DFT results

Formula & Symmetry & System & Theory & Remark & Result \\
\hline
MgCd₄ZnSe₆ & P3m1, #156 & - & DFT (LDA) & - & computed bandgap energy 0.6 eV \\
ZnSnTe₂ & R3̄m, #166 & - & DFT (LDA) & - & ΔE_f -0.2 eV/atom \\
CdAlGaSe3Te & P1 & +3% biaxial strain in the (100) plane & DFT (LDA) & - & computed bandgap energy 1.4 eV \\
LaCuO₃ & R3̄c, #167 & uniaxial [0001] strain of -1.2% & PBEsol+DMFT & - & computed bandgap energy 0.0 eV \\
Ca₂Zn₃Al & Cm, #8 & - & r²SCAN+SOC & - & computed bandgap energy 0.0 eV \\
MgHgCdS₃ & Imm2, #44 & - & PBEsol+D3 & - & reciprocal of the direction-averaged inverse hole effective mass 0.309 m0 \\
LiSb3O4Cl2 & Amm2 & +2% biaxial strain in the (100) plane & vdW-DF3-opt2 & - & total energy per atom referenced to zero strain 5.133 meV atom⁻¹; direction-averaged in-plane stress σ_ip (positive for tension) 2.499 GPa \\
ordered CdS₀.₂Se₀.₂Te₀.₆ & R3m, #160 & uniaxial [0001] strain of -0.8% & PET-OMAD-S (machine-learned potential) & - & lowest ω_opt(Γ) (< 0 if imaginary) 19.97 cm⁻¹ \\
ordered CuGaS₀.₅Te₁.₅ & C2, #5 & - & r²SCANh & - & computed bandgap energy 1.4 eV \\
HfZnNiAl & P6₃mc, #186 & - & MACE-MPA-0 (machine-learned potential) & - & lowest ω_opt(Γ) (< 0 if imaginary) 85.56 cm⁻¹ \\
ZnIn₂SnSb₄ & I4̄2m, #121 & - & DFT (LDA) & - & lowest ω_opt(Γ) (< 0 if imaginary) 41.66 cm⁻¹ \\
BaAg2SiTe2SSe & Cm & - & DFT-r2SCAN & - & ΔE_f -0.8 eV/atom \\
Ir₅RhSi₄ & C2/m, #12 & +3.6% equibiaxial strain in (001) & DFT-HSE06 & - & computed bandgap energy 0.0 eV \\
ordered Mg₀.₇₅Zn₀.₂₅O & Pm3̄m, #221 & - & DFT-PBEsol & - & lowest ω_opt(Γ) (< 0 if imaginary) 182.2 cm⁻¹; average κ_L at room temperature 22.54 W/mK; isotopically pure lattice thermal conductivity κ_pure at room temperature, averaged over x, y and z 23.46 W/mK \\
ordered In₀.₅Ga₀.₅S & Pmn2₁, #31 & - & DFT-PBEsol & doubtful & b-axis length 4.466 Å \\
La₂S₃ & C2/m, #12 & - & DFT-r2SCAN & - & ⟨d_NN⟩ (La site, 6-fold coordination) 2.917 Å \\
Ag₂HgSe₄ & I4₁/a, #88 & - & r²SCAN+SOC & - & atomic volume 24 Å^3/atom \\
B2 NiMn & Pm3̄m, #221 & uniaxial [111] strain of +4.5% & DFT-r2SCAN & - & near-Fermi-level density of states (DOS, window half-width ≈ 0.2 eV) 0.513 states/eV per atom; average Fermi velocity 4.341 10⁵ m/s; spin polarization around the Fermi energy -37.84 %; highest spin magnetic moment among all atomic sites 3.905 Bohr magnetons; total energy per atom referenced to zero strain 21.01 meV atom⁻¹; σ_uniaxial (tensile > 0) 11.13 GPa \\
Sr₃MgAg₂ & P4/mmm, #123 & - & r²SCAN+SOC & - & atomic volume 32 Å^3/atom \\
ordered Si₀.₅Sn₀.₅ & P6₃mc, #186 & -0.5% equibiaxial strain in (0001) & DSH & - & computed bandgap energy 0.9 eV \\
AgInSiSe₄ & I4̄, #82 & - & PET-OMat-S (machine-learned potential) & - & ΔE_f -0.4 eV/atom \\
K₂SrOsO₆ & Fm3̄m, #225 & - & DFT-HSE06 & - & computed bandgap energy 2.1 eV \\
Co4GaAl2Sn & Pmmm & - & PET-OMat-S (machine-learned potential) & - & ΔE_f -0.3 eV/atom \\
MnAg₂AuS₄ & I4̄2m, #121 & - & MACE-MPA-0 (machine-learned potential) & doubtful: it relaxed to a cell whose proportions differ from the given one's by over 8%; without LO-TO splitting & maximum zone-center phonon frequency (no LO-TO splitting) 345 cm⁻¹ \\